DFT results

When rhombohedral Mg₂Ti₃GaO₈ in R3̄m is calculated with SevenNet-0 (machine-learned potential) (remark: without LO-TO splitting), the highest zone-center phonon frequency is 601 cm⁻¹.